1. hydroxylated m-HfO2(-111) surface with terminal OH, bridging OH and H2O coverages of 2.3, 2.3 and 2.3 nm⁻², Cl atom (bonded to Hf; one of 2 alike) of intact adsorbed HfCl4, coverage = 0.76/nm2: PBEsol ΔSCF on r2SCAN+rVV10 geometries (remark: not checked against measurements; a bond of the surface opens) core-level Cl 2p3/2 binding-energy shift (relative to Cl bonded to Hf in gaseous HfCl4) -2.91 eV
2. bare m-ZrO2(-111) surface, C atom (in C2F3O2; bonded to 3 F and C) of reacted CF3COOH (split into C2F3O2 (on Zr) and H (on O)), coverage = 0.75/nm2: r2SCAN on r2SCAN+rVV10 geometries (remark: other products may be lower) Bader charge of C (ground state) 1.90 e, Bader charge of C (with the core hole, counting its charge) 0.94 e, adsorbate's gain of Bader electrons with the core hole (which overstates the charge transfer) 0.15